Computed values

SiH3OC(CH3)(CHC(CH3)(O))* → SiH2OC(CH3)(CHC(CH3)(O))* + H* on Rh(111) / harmonic transition-state theory on rev-vdW-DF2 (remark: this method missed its lab check on barriers; the path may rise further; the barrier may be far too high, as the path may not begin at the reactant's lowest pose; it probably has a faster way to split; only an estimate, as no saddle converged; a reactant or product has no intact minimum; further bonds break past the saddle) / log10 of the fraction of gas-phase collisions with the surface that lead to reaction at 300 °C: 0.0
surface reaction HCOOH_ads → CHOH_ads + O_ads on Mo(110) with 10.7 × 10¹⁴ cm⁻² of preadsorbed O, lateral cell area: 1.12 nm² / harmonic transition-state theory on r2SCAN+rVV10//rev-vdW-DF2 (remark: the same calculation in rev-vdW-DF2 missed its lab check on clean surfaces' barriers; the layer has a lower arrangement that the search missed; the barrier may be far too high, as the path may not begin at the reactant's lowest pose; counts from the reactant's rearranged layer; the top may be too high, as its layer is in a higher form than the reactant's; any barrier to entering the layer is left out) / log10 of the reactive sticking coefficient at 300 °C, neglecting site blocking by the layer: -4.1
N2H4* → 2 NH2* on O-precovered Ru(0001) (11.8 O/nm²), lateral cell area: 1.02 nm² / harmonic transition-state theory on r2SCAN+rVV10//rev-vdW-DF2 (remark: the same calculation in rev-vdW-DF2 missed its lab check on clean surfaces' barriers; the layer rearranges into a higher form than its reference, and a lower one may exist; any barrier to entering the layer is left out) / log10 of the reactive sticking coefficient at 300 °C, neglecting site blocking by the layer: 0.0